DFT results

Q: What does r2SCAN give for Co₄Mn₈SiGe₃ (P-43m) (remark: doubtful: the cells may be in different spin or electronic states, so their differences needn't come from the stated change)?
A: The energy of mixing from Mn2CoGe and Mn2CoSi in the F-43m structure is 36.39 meV/atom.